The (110) surface of Ba3MgO [Pm-3m] was studied in r²SCAN+rVV10, where its vacuum work function equals 2.65 eV.
Within r²SCAN+rVV10, the (312) surface plane of Hf-In compound Hf2In [I4/mcm] is found to have a vacuum work function of 4.18 eV.